Simulation summary

| Crystal | Symmetry | Case | Method | Theoretical band gap [eV] |
|---|---|---|---|---|
| Ta3NbCN3 | Cm, #8 | 12 GPa | PBEsol | 0.00 |
| HfTi4Se10 | P-3m1, #164 | -0.8% equibiaxial strain in (0001) | PBE+D3(BJ) | 0.00 |
| Mg6CdZnO8 | C2/m, #12 | +2.25% uniaxial deformation along [100] | PBE0@PBE | 4.68 |
| MnCoOS | Cm | -1% uniaxial strain along [010] | PBE+D2 | 0.00 |